Simulation summary

Si2VZr2 (space group P4/mbm), lattice parameters set to Nb2VSi2 values / AM05+SOC / density of electronic states g(E) within roughly 0.2 eV on either side of the Fermi level 0.509 states/eV per atom
Al4YZr (space group F-43m) / LDA / density of electronic states g(E) within roughly 0.2 eV on either side of the Fermi level 0.384 states/eV per atom
SV (space group P-6m2), lattice parameters set to NbS values / r²SCAN-L / density of electronic states g(E) within roughly 0.2 eV on either side of the Fermi level 1.082 states/eV per atom / average vF 2.610 10⁵ m/s
KSi (space group P3m1) / HSE06+D3(BJ) / density of electronic states g(E) within roughly 0.2 eV on either side of the Fermi level 0.256 states/eV per atom / average vF 3.968 10⁵ m/s
AlCaGe2Mg (space group I-4m2) / r2SCAN / density of electronic states g(E) within roughly 0.2 eV on either side of the Fermi level 0.310 states/eV per atom / free-carrier plasma energy averaged over all directions 4.725 eV / intraband plasma energy for polarisation parallel to the basal plane 3.308 eV / c-axis unscreened plasma energy 6.716 eV / directionally averaged resistivity–mean free path product 17.81 10⁻¹⁶ Ω m² / in-plane ρλ product 34.53 10⁻¹⁶ Ω m²
AlAs2B3P2 (space group P3m1), biaxially strained by +2% in the (0001) plane / r2SCAN / density of electronic states g(E) within roughly 0.2 eV on either side of the Fermi level 0.066 states/eV per atom / elastic strain energy 9.637 meV per atom / mean in-plane stress σ∥ (positive = tensile) 5.224 GPa
CaCuZn (space group Imma) / r²SCAN+SOC / density of electronic states g(E) within roughly 0.2 eV on either side of the Fermi level 0.555 states/eV per atom
GaNiP (space group F-43m) / r²SCAN+rVV10 / density of electronic states g(E) within roughly 0.2 eV on either side of the Fermi level 0.273 states/eV per atom / average vF 6.157 10⁵ m/s / free-carrier plasma energy averaged over all directions 4.584 eV / directionally averaged resistivity–mean free path product 15.36 10⁻¹⁶ Ω m²
Zr3Te (space group Pm-3n), on the lattice of Ti3Te / LDA / density of electronic states g(E) within roughly 0.2 eV on either side of the Fermi level 1.186 states/eV per atom
ordered Sn0.375Si0.125Ge0.5 (space group Cm) / SCAN / density of electronic states g(E) within roughly 0.2 eV on either side of the Fermi level 0.087 states/eV per atom
B2 CuPd (space group Pm-3m) / LDA / density of electronic states g(E) within roughly 0.2 eV on either side of the Fermi level 0.993 states/eV per atom / average vF 3.091 10⁵ m/s / free-carrier plasma energy averaged over all directions 6.137 eV / directionally averaged resistivity–mean free path product 8.412 10⁻¹⁶ Ω m²
Ag2LaSb2Sr (space group P-3m1) / LDA / density of electronic states g(E) within roughly 0.2 eV on either side of the Fermi level 0.392 states/eV per atom
Ag2Rh (space group I4/mmm) / r²SCAN+rVV10 / density of electronic states g(E) within roughly 0.2 eV on either side of the Fermi level 0.682 states/eV per atom / average vF 4.974 10⁵ m/s / spin polarisation in the vicinity of the Fermi level -50.21 % / largest local magnetic moment (spin contribution) 0.819 μB
ScSi (space group Pnma) / LDA (VWN) / density of electronic states g(E) within roughly 0.2 eV on either side of the Fermi level 0.522 states/eV per atom
ordered W0.5Mo0.5O2 (space group Cmmm), uniaxial strain ε = -2.25% along [001] / r²SCAN-L / density of electronic states g(E) within roughly 0.2 eV on either side of the Fermi level 0.278 states/eV per atom / σ (uniaxial, tension positive) -9.767 GPa
ordered Sc2In0.5Al0.5 (space group P-6m2) / TM / density of electronic states g(E) within roughly 0.2 eV on either side of the Fermi level 1.306 states/eV per atom
Hf3In (space group Pm-3n), lattice parameters set to Ta3In values / MS-PBEl / density of electronic states g(E) within roughly 0.2 eV on either side of the Fermi level 0.822 states/eV per atom
C4Nb2TaW (space group P3m1) / AM05 / density of electronic states g(E) within roughly 0.2 eV on either side of the Fermi level 0.660 states/eV per atom
AgZnZr (space group P-6m2) / LDA+SOC (remark: doubtful) / density of electronic states g(E) within roughly 0.2 eV on either side of the Fermi level 0.614 states/eV per atom
Ba3InO (space group Pm-3m) / WC / density of electronic states g(E) within roughly 0.2 eV on either side of the Fermi level 0.924 states/eV per atom
Ag3InSr2 (space group Cm), pressure: 2 GPa / rev-vdW-DF2 / density of electronic states g(E) within roughly 0.2 eV on either side of the Fermi level 0.580 states/eV per atom
LuMo5 (space group P4/mmm), uniaxial strain ε = +0.5% along [100] / PBEsol / density of electronic states g(E) within roughly 0.2 eV on either side of the Fermi level 0.745 states/eV per atom / elastic strain energy 0.381 meV per atom / σ (uniaxial, tension positive) 1.470 GPa
TaAl (space group I41/amd) / optB86b-vdW / density of electronic states g(E) within roughly 0.2 eV on either side of the Fermi level 0.589 states/eV per atom / average vF 4.849 10⁵ m/s
Mo5Ta (space group P2/m), uniaxial strain ε = -1% along [100] / r2SCAN / density of electronic states g(E) within roughly 0.2 eV on either side of the Fermi level 0.472 states/eV per atom / elastic strain energy 1.384 meV per atom / σ (uniaxial, tension positive) -2.883 GPa